DFT results

MgSnP2 (space group R3m) by r2SCAN (remark: doubtful: the gap is so narrow that the bands may be crossed or inverted) → calculated band gap 0.0 eV
Cd2AsBr (space group P3m1, trigonal) by PBE → calculated band gap 0.0 eV
TiTa3NbC5 (space group R3m), -2% uniaxial strain along [0001] by PBEsol → mean transverse strain 0.534 %
ZnSiN2 (space group P3m1), at 3 GPa by PBE → calculated band gap 0.7 eV
Sn2NaAs2 (space group R-3m, rhombohedral) by PBEsol → density of states within about 0.2 eV of the Fermi level 0.316 states/eV per atom
vacancy-ordered double perovskite cesium hexabromoplatinate by CHGNet 0.3.0 (machine-learned potential) → volume 36 Å³ per atom
TaSbO5 (space group I4mm, tetragonal) by PBE (remark: doubtful) → hole mass (harmonic mean over directions) 1.541 m_e
matlockite-type SrFCl by r2SCAN (remark: without LO-TO splitting) → top optical phonon 315 cm⁻¹
Sn2Ni3Sb2 (space group Cm, monoclinic), biaxial ε∥ = -0.8%, (001) plane by PET-OMat-S (machine-learned potential) → volume 18 Å³ per atom
SbAl (space group I41/amd, tetragonal) by WC → density of states within about 0.2 eV of the Fermi level 0.526 states/eV per atom, mean Fermi velocity 10.30 10⁵ m/s
selenium (space group Pm-3m, cubic) by LDA (remark: doubtful) → energy relative to the P3121 structure 73.27 meV/atom
Co6ZrGe6 (space group P6/mmm, hexagonal), biaxial ε∥ = +1.6%, (11-20) plane by r2SCAN → density of states within about 0.4 eV of the Fermi level 0.598 states/eV per atom
Si5Ge3 (space group P-43m) by PBE → lowest optical phonon at the zone centre (negative if imaginary) 99.40 cm⁻¹
ordered AlAs0.75Sb0.25 (space group R3m, rhombohedral), pressure: 2 GPa by PBEsol → mean electron mass 0.32 electron masses
ordered Sn0.2Si0.8C (space group P3m1, trigonal), +4.5% uniaxial deformation along [11-20] by PBEsol → calculated band gap 0.6 eV
HgAgNaTe2 (space group P-4m2, tetragonal) by PBEsol → lattice constant a 4.654 Å, lattice constant c 6.821 Å, density 6.594 g/cm³, mean distance to the nearest neighbour 2.880 Å